Calculated properties

When tungsten substituting for gallium in ZnInGaO4 (space group R3m) (ordered model, q = +3) is calculated with PBEsol (remark: its small supercell probably lowers the symmetry), the W-O bond length (3 nearest O atoms) is 1.83 angstrom, the W–O bond-stretching stiffness for each of the 3 O atoms closest to W is 25.5 eV/Å², the distance from W to each of its 4th through 5th closest O neighbors is 1.92 angstrom and the bond-stretching force constant k between W and its 4th through 5th closest O atoms is 12.3 eV/Å².